When Al on Si's site next to interstitial Na in diamond cubic Si in Fd-3m (in its lowest form at each charge) is calculated with HSE, the change in formation energy at a hydrostatic volume change of -1.5% (charge 0) is 174 meV, the change in formation energy at a hydrostatic volume change of +1.5% (charge 0) is -170 meV, the change in formation energy at -2% biaxial strain in the (001) plane in the most favourable orientation (charge 0) is 298 meV, the change in formation energy at +2% biaxial strain in the (001) plane in the most favourable orientation (charge 0) is -280 meV, the change in formation energy at -1% strain under uniaxial stress along [110] in the most favourable orientation (charge 0) is 64 meV and the change in formation energy at +1% strain under uniaxial stress along [110] in the most favourable orientation (charge 0) is -71 meV.